Computed values

compound, case, method, remark, result
the reaction CH2CC* → CHCC* + H* on Al/Cu-terminated θ-CuAl2(101), -, harmonic transition-state theory on rev-vdW-DF2, "this method missed its lab check on barriers; the surface itself rearranges; the barrier may be far too high, as the path may not begin at the reactant's lowest pose", "lg(k_fwd/s⁻¹) at 200 °C -0.3; lg(k_fwd/s⁻¹) at 300 °C 2.2; lg(k_fwd/s⁻¹) at 400 °C 3.9; log10 of the site-normalized backward rate constant in s⁻¹ at unit coverages, 300 °C 4.1"
CH3CH(CH3)OH* → CH3CH(CH2)OH* + H* on Ru(0001) already carrying 2.0 × 10¹⁴ CH2CHCHCH2/cm², slab area 1.02 × 10⁻¹⁴ cm² per cell, harmonic transition-state theory on RPBE//rev-vdW-DF2, "may be too fast, as any rise to the separated fragments isn't counted; the reactant is unbound in this method, so this means little", lg(k_fwd/s⁻¹) at 200 °C 2.5; lg(k_fwd/s⁻¹) at 300 °C 4.2; lg(k_fwd/s⁻¹) at 400 °C 5.5
the reaction MoCl4* → MoCl3* + Cl* on Si-terminated Mo5Si3(110), -, harmonic transition-state theory on RPBE//rev-vdW-DF2, a bond is so stretched that an adsorbate may be little more than its pieces; the path may not begin at the reactant's pose; it probably has a faster way to split, lg(k_fwd/s⁻¹) at 200 °C 12.6; lg(k_fwd/s⁻¹) at 300 °C 12.6; lg(k_fwd/s⁻¹) at 400 °C 12.7
the reaction Co(iPr-amd)2* → Co(CH3CH(CH3)NC(CH3)NC(CH3)CH3)(iPr-amd)* + H* on Co/Si-terminated CoSi(100) precovered with 20.5 Co per nm², "1.56 nm² cell, iPr-amd: N,N'-diisopropylacetamidinate", harmonic transition-state theory on rev-vdW-DF2, "this method missed its lab check on clean surfaces' barriers; may be too fast, as any rise to the separated fragments isn't counted", lg(k_fwd/s⁻¹) at 200 °C 6.5; lg(k_fwd/s⁻¹) at 300 °C 7.6; lg(k_fwd/s⁻¹) at 400 °C 8.4; reactive sticking coefficient at 300 °C (log10) 0.0
reaction Co(iPr-amd)2* + H* → Co(iPr-amd)* + HiPr-amd* on Si-terminated CoSi2(111), "HiPr-amd: N,N'-diisopropylacetamidine, iPr-amd: N,N'-diisopropylacetamidinate", harmonic transition-state theory on RPBE//rev-vdW-DF2, "the saddle is only one stage's, and another may be higher; DFT didn't follow the whole path", "log₁₀(k_1/s⁻¹), forward step, per site with θ = 1 for each adsorbed reactant, T = 200 °C -6.3; log₁₀(k_1/s⁻¹), forward step, per site with θ = 1 for each adsorbed reactant, T = 300 °C -3.2; log₁₀(k_1/s⁻¹), forward step, per site with θ = 1 for each adsorbed reactant, T = 400 °C -1.0; log10 of the site-normalized backward rate constant in s⁻¹ at unit coverages, 300 °C -32.2"
N2H4* → NH2NH* + H* on Mo(110) already carrying 3.6 × 10¹⁴ PF3/cm², slab area 1.12 × 10⁻¹⁴ cm² per cell, harmonic transition-state theory on rev-vdW-DF2, "this method missed its lab check on clean surfaces' barriers; the barrier may be too high, as the path starts above the reactants' lowest state", "lg(k_fwd/s⁻¹) at 200 °C 5.4; lg(k_fwd/s⁻¹) at 300 °C 6.7; lg(k_fwd/s⁻¹) at 400 °C 7.7; log10 of the site-normalized backward rate constant in s⁻¹ at unit coverages, 300 °C -2.9"
formation of Si(CH3)(OC(CH3)(CHC(CH3)(O)))* and CH3* from Si(CH3)2(OC(CH3)(CHC(CH3)(O)))* on the Cu(111) slab, -, harmonic transition-state theory on r2SCAN+rVV10//rev-vdW-DF2, the same calculation in rev-vdW-DF2 missed its lab check on barriers, "lg(k_fwd/s⁻¹) at 200 °C 1.4; lg(k_fwd/s⁻¹) at 300 °C 3.4; lg(k_fwd/s⁻¹) at 400 °C 4.9; log10 of the site-normalized backward rate constant in s⁻¹ at unit coverages, 300 °C 8.6"
reaction NiCpN* → NiN* + (Cp)* on Al-terminated Ni2Al3(10-11), -, harmonic transition-state theory on rev-vdW-DF2, "this method missed its lab check on barriers; the surface itself rearranges; only an estimate, as no saddle converged; further bonds break past the saddle", "lg(k_fwd/s⁻¹) at 200 °C 3.2; lg(k_fwd/s⁻¹) at 300 °C 4.9; lg(k_fwd/s⁻¹) at 400 °C 6.1; log10 of the site-normalized backward rate constant in s⁻¹ at unit coverages, 300 °C 11.1"
reaction Rh(EtCp)(cod)* → Rh(cod)* + (EtCp)* on Rh(211) precovered with 7.9 NH per nm², "1.78 nm² cell, cod: 1,5-cyclooctadiene", harmonic transition-state theory on RPBE//rev-vdW-DF2, "only an estimate, as no saddle converged; may be too fast, as any rise to the separated fragments isn't counted; the reactant is unbound in this method, so this means little", lg(k_fwd/s⁻¹) at 200 °C -15.7; lg(k_fwd/s⁻¹) at 300 °C -10.9; lg(k_fwd/s⁻¹) at 400 °C -7.4
reaction Ru(EtCp)2* → Ru(EtCp)* + (EtCp)* on Al-terminated RuAl(100) precovered with 2.5 CH3 per nm², slab area 1.61 × 10⁻¹⁴ cm² per cell, harmonic transition-state theory on r2SCAN+rVV10//rev-vdW-DF2, "the same calculation in rev-vdW-DF2 missed its lab check on clean surfaces' barriers; the saddle has no imaginary mode on a rigid slab; DFT didn't follow the whole path; may be too fast, as any rise to the separated fragments isn't counted", "lg(k_fwd/s⁻¹) at 200 °C -13.4; lg(k_fwd/s⁻¹) at 300 °C -8.9; lg(k_fwd/s⁻¹) at 400 °C -5.8; common logarithm of the reaction probability per surface collision from the gas phase at 300 °C, layer blocking not included -16.9"
reaction Al(N(CH3)2)3* → Al(N(CH3)2)2* + N(CH3)2* on Al-terminated D023-ZrAl3(110), -, harmonic transition-state theory on RPBE//rev-vdW-DF2, -, "lg(k_fwd/s⁻¹) at 200 °C 6.0; lg(k_fwd/s⁻¹) at 300 °C 7.1; lg(k_fwd/s⁻¹) at 400 °C 7.9; log10 of the site-normalized backward rate constant in s⁻¹ at unit coverages, 300 °C -0.9; reactive sticking coefficient at 300 °C (log10) -3.0"
"splitting of surface-bound Ti(CH3)Cl3 into surface-bound Ti(CH2)Cl3 and one hydrogen adatom on the silicon/titanium-terminated (131) face of C54 TiSi2 (a-axis shortest, c-axis longest)", -, harmonic transition-state theory on rev-vdW-DF2, "this method missed its lab check on barriers; a lower path, on which other bonds change too, may exist; it probably has a faster way to split", "lg(k_fwd/s⁻¹) at 200 °C 1.3; lg(k_fwd/s⁻¹) at 300 °C 3.4; lg(k_fwd/s⁻¹) at 400 °C 4.9; log10 of the site-normalized backward rate constant in s⁻¹ at unit coverages, 300 °C -0.1; reactive sticking coefficient at 300 °C (log10) 0.0"
reaction Al(EtCp)(CH3)* → Al(CH3)* + (EtCp)* on Al/Co-terminated CoAl(110), -, harmonic transition-state theory on RPBE//rev-vdW-DF2, "an adsorbate's ring lies on the surface, and has nearly left its metal", lg(k_fwd/s⁻¹) at 200 °C 9.1; lg(k_fwd/s⁻¹) at 300 °C 9.8; lg(k_fwd/s⁻¹) at 400 °C 10.3
surface dissociation step HCHO* + * → CH2* + O* on Hf/N-terminated HfN(100), -, harmonic transition-state theory on RPBE//rev-vdW-DF2, -, "lg(k_fwd/s⁻¹) at 200 °C 4.4; lg(k_fwd/s⁻¹) at 300 °C 6.0; lg(k_fwd/s⁻¹) at 400 °C 7.1; log10 of the site-normalized backward rate constant in s⁻¹ at unit coverages, 300 °C 2.6; reactive sticking coefficient at 300 °C (log10) 0.0"
reaction (Cp)* → CHCHCHCHCH* on Al-terminated NiAl(100), -, harmonic transition-state theory on optB88-vdW//rev-vdW-DF2, the same calculation in rev-vdW-DF2 missed its lab check on barriers, lg(k_fwd/s⁻¹) at 200 °C -2.5; lg(k_fwd/s⁻¹) at 300 °C 0.3; lg(k_fwd/s⁻¹) at 400 °C 2.3; log10 k_r (s⁻¹) for the reverse reaction at 300 °C 0.5
W(C2H4)Cl5* dissociation into WCl5* and C2H4* on W(110), -, harmonic transition-state theory on optB88-vdW//rev-vdW-DF2, "the same calculation in rev-vdW-DF2 missed its lab check on barriers; the path may rise further; only an estimate, as no saddle converged", "lg(k_fwd/s⁻¹) at 200 °C 12.1; lg(k_fwd/s⁻¹) at 300 °C 12.1; lg(k_fwd/s⁻¹) at 400 °C 12.1; log10 of the site-normalized backward rate constant in s⁻¹ at unit coverages, 300 °C -16.7"
reaction Sc(N(CH3)2)* → Sc* + N(CH3)2* on Sc/Si-terminated ScSi(010) (axes c < a < b), -, harmonic transition-state theory on r2SCAN+rVV10//rev-vdW-DF2, "the same calculation in rev-vdW-DF2 missed its lab check on barriers; only an estimate, as no saddle converged", "lg(k_fwd/s⁻¹) at 200 °C 0.3; lg(k_fwd/s⁻¹) at 300 °C 2.3; lg(k_fwd/s⁻¹) at 400 °C 3.8; log10 of the site-normalized backward rate constant in s⁻¹ at unit coverages, 300 °C 11.2"
"surface reaction Si2H6* → SiH3SiH2* + H* over PtSi(011), Si-terminated, axes b < a < c, with a preadsorbed Si density of 15.8 per nm²", slab area 1.58 × 10⁻¹⁴ cm² per cell, harmonic transition-state theory on RPBE//rev-vdW-DF2, "the search may have missed a lower arrangement of the layer; the reactant is unbound in this method, so this means little", lg(k_fwd/s⁻¹) at 200 °C 4.8; lg(k_fwd/s⁻¹) at 300 °C 5.9; lg(k_fwd/s⁻¹) at 400 °C 6.7
reaction H2* → 2 H* on Si-terminated TaSi2(10-12) precovered with 11.8 Si per nm², slab area 1.53 × 10⁻¹⁴ cm² per cell, harmonic transition-state theory on optB88-vdW//rev-vdW-DF2, the same calculation in rev-vdW-DF2 missed its lab check on clean surfaces' barriers, "lg(k_fwd/s⁻¹) at 200 °C 4.0; lg(k_fwd/s⁻¹) at 300 °C 5.0; lg(k_fwd/s⁻¹) at 400 °C 5.7; log10 of the site-normalized backward rate constant in s⁻¹ at unit coverages, 300 °C -1.6; reactive sticking coefficient at 300 °C (log10) -6.7"
the reaction SiH3SiH2* → SiH3* + SiH2* on Si-terminated Mo3Si(110) precovered with 14.8 Si per nm², 1.35 nm² cell, harmonic transition-state theory on RPBE//rev-vdW-DF2, the layer has a lower arrangement that the search missed, lg(k_fwd/s⁻¹) at 200 °C 2.1; lg(k_fwd/s⁻¹) at 300 °C 3.9; lg(k_fwd/s⁻¹) at 400 °C 5.1
OCHCC(O)O* dissociation into CC(O)O* and HCO* on Ir(100), -, harmonic transition-state theory on optB88-vdW//rev-vdW-DF2, the same calculation in rev-vdW-DF2 missed its lab check on barriers, "lg(k_fwd/s⁻¹) at 200 °C 1.8; lg(k_fwd/s⁻¹) at 300 °C 3.8; lg(k_fwd/s⁻¹) at 400 °C 5.2; log10 of the site-normalized backward rate constant in s⁻¹ at unit coverages, 300 °C 4.9"
the reaction CHCHCHCHCH* → CHCHCHCHC* + H* on Pt(111), -, harmonic transition-state theory on RPBE//rev-vdW-DF2, -, "lg(k_fwd/s⁻¹) at 200 °C 7.6; lg(k_fwd/s⁻¹) at 300 °C 8.6; lg(k_fwd/s⁻¹) at 400 °C 9.3; log10 of the site-normalized backward rate constant in s⁻¹ at unit coverages, 300 °C 7.0"
reaction Al(hfac)Cl* → AlCl* + hfac* on Al/Cu-terminated η2-CuAl(001) (axes b < c < a), hfac: hexafluoroacetylacetonate, harmonic transition-state theory on optB88-vdW//rev-vdW-DF2, "the same calculation in rev-vdW-DF2 missed its lab check on barriers; the saddle has no imaginary mode on a rigid slab; the barrier may be too low, as DFT didn't follow the whole path", "lg(k_fwd/s⁻¹) at 200 °C -4.1; lg(k_fwd/s⁻¹) at 300 °C -1.0; lg(k_fwd/s⁻¹) at 400 °C 1.2; log10 of the site-normalized backward rate constant in s⁻¹ at unit coverages, 300 °C 6.8"
reaction Ni(tmeda)Cl2* → NiCl2* + tmeda* on Ni/Si-terminated NiSi(111) precovered with 5.2 CH3 per nm², "1.54 nm² cell, tmeda: tetramethylethylenediamine", harmonic transition-state theory on optB88-vdW//rev-vdW-DF2, "the same calculation in rev-vdW-DF2 missed its lab check on clean surfaces' barriers; DFT didn't follow the whole path; may be too fast, as any rise to the separated fragments isn't counted", "lg(k_fwd/s⁻¹) at 200 °C 3.4; lg(k_fwd/s⁻¹) at 300 °C 5.1; lg(k_fwd/s⁻¹) at 400 °C 6.2; common logarithm of the reaction probability per surface collision from the gas phase at 300 °C, layer blocking not included -5.5"
Si2H6* dissociation to SiH3SiH2* + H* on the (112) face of Si-terminated tetragonal MoSi2 carrying 1.8 C6H6 per nm², slab area 1.65 × 10⁻¹⁴ cm² per cell, harmonic transition-state theory on optB88-vdW//rev-vdW-DF2, the same calculation in rev-vdW-DF2 missed its lab check on clean surfaces' barriers; DFT didn't follow the whole path, "lg(k_fwd/s⁻¹) at 200 °C 7.4; lg(k_fwd/s⁻¹) at 300 °C 8.1; lg(k_fwd/s⁻¹) at 400 °C 8.6; common logarithm of the reaction probability per surface collision from the gas phase at 300 °C, layer blocking not included -1.9"
"SiH2Cl2* ⟶ SiHCl2* + H* on a 8.8 nm⁻² Cl-precovered, Si-terminated RhSi(011) surface (MnP type, b < a < c)", slab area 1.58 × 10⁻¹⁴ cm² per cell, harmonic transition-state theory on optB88-vdW//rev-vdW-DF2, the same calculation in rev-vdW-DF2 missed its lab check on clean surfaces' barriers, "lg(k_fwd/s⁻¹) at 200 °C 1.5; lg(k_fwd/s⁻¹) at 300 °C 3.2; lg(k_fwd/s⁻¹) at 400 °C 4.4; common logarithm of the reaction probability per surface collision from the gas phase at 300 °C, layer blocking not included -9.3"
the reaction Ti(N(CH3)2)2Cl2* → Ti(N(CH3)2)2Cl* + Cl* on Al-terminated Al3Ti(110) precovered with 17.1 Al per nm², 1.4 nm² cell, harmonic transition-state theory on r2SCAN+rVV10//rev-vdW-DF2, "the same calculation in rev-vdW-DF2 missed its lab check on clean surfaces' barriers; may be too fast, as any rise to the separated fragments isn't counted", lg(k_fwd/s⁻¹) at 200 °C 8.9; lg(k_fwd/s⁻¹) at 300 °C 9.7; lg(k_fwd/s⁻¹) at 400 °C 10.2; reactive sticking coefficient at 300 °C (log10) -2.3
the reaction Si2Cl6* → 2 SiCl3* on Si-terminated NiSi2(111) precovered with 15.6 Si per nm², 1.15 nm² cell, harmonic transition-state theory on rev-vdW-DF2, "this method missed its lab check on clean surfaces' barriers; a lower path, on which other bonds change too, may exist; only an estimate, as no saddle converged; may be too fast, as any rise to the separated fragments isn't counted; further bonds break past the saddle", lg(k_fwd/s⁻¹) at 200 °C -7.7; lg(k_fwd/s⁻¹) at 300 °C -3.7; lg(k_fwd/s⁻¹) at 400 °C -0.9; reactive sticking coefficient at 300 °C (log10) -17.2
Mo(NH)I3*-to-Mo(HI)NI2* conversion on Mo/N-terminated beta-Mo2N(001), -, harmonic transition-state theory on r2SCAN+rVV10//rev-vdW-DF2, "the same calculation in rev-vdW-DF2 missed its lab check on barriers; the program warned about an electronic state; only an estimate, as no saddle converged", lg(k_fwd/s⁻¹) at 200 °C -13.5; lg(k_fwd/s⁻¹) at 300 °C -8.5; lg(k_fwd/s⁻¹) at 400 °C -5.0
elementary step AlH(CH3)2* → AlH(CH3)* + CH3* on Al3Sc(111) (Al/Sc termination) precovered with 8.6 Br per nm², slab area 1.16 × 10⁻¹⁴ cm² per cell, harmonic transition-state theory on rev-vdW-DF2, "this method missed its lab check on clean surfaces' barriers; no saddle, and the path may rise further", "lg(k_fwd/s⁻¹) at 200 °C -3.4; lg(k_fwd/s⁻¹) at 300 °C -0.2; lg(k_fwd/s⁻¹) at 400 °C 2.1; common logarithm of the reaction probability per surface collision from the gas phase at 300 °C, layer blocking not included -11.5"
reaction AlH3(N(CH3)3)* → AlH3* + N(CH3)3* on Al-terminated Al3Ta(110) precovered with 15.1 F per nm², slab area 1.4 × 10⁻¹⁴ cm² per cell, harmonic transition-state theory on rev-vdW-DF2, "this method missed its lab check on clean surfaces' barriers; the surface itself rearranges; the layer rearranges into a lower form than its reference; an adsorbed state may be short-lived; the layer has a lower arrangement that the search missed; counts from the reactant's rearranged layer; the top may be too high, as its layer is in a higher form than the reactant's; the search may have missed a lower arrangement of the layer; may include a further rebuilding of the surface; only an estimate, as no saddle converged; may be too fast, as any rise to the separated fragments isn't counted", lg(k_fwd/s⁻¹) at 200 °C 7.6; lg(k_fwd/s⁻¹) at 300 °C 8.8; lg(k_fwd/s⁻¹) at 400 °C 9.6